Simulation summary

C3 Si2 W1 (space group I-4m2, #119), (100) face, 6.2 Å slab; HSE06; theoretical smallest direct gap 0.779 eV
Al2 Ga3 N2 P3 (space group Cm, #8), (010) face, 7.1 Å slab; PBEsol; EA 3.88 eV